First-principles data

With r2SCAN, we obtain for Al5 Rh3 (Fmm2) a ΔHf of -0.73 eV per atom.